First-principles data

[r2SCAN] tetragonal Sc5Fe2Ag [No. 140]: EFG tensor eigenvalue V_zz for Fe = 3.73 ×10²¹ V/m², EFG asymmetry parameter η at the Fe site = 0.29, EFG tensor eigenvalue V_zz for Ag = 3.50 ×10²¹ V/m², EFG asymmetry parameter η at the Ag site = 0.00